{"compound": "Sn-doped Si (Fd-3m, 7.7×10²⁰ cm⁻³, 1.56 at.% substitutional Sn)", "system": "regularly spaced neutral dopants, constrained to the pristine r2SCAN cell, no SO coupling", "method": "LAK on r2SCAN geometries", "remark": "not checked against measurements", "dopant scattering potential for electrons (rms matrix element times cell volume, between states 0.58 Å⁻¹ apart and 0.04 eV from the band edge) [eV Å³]": 9}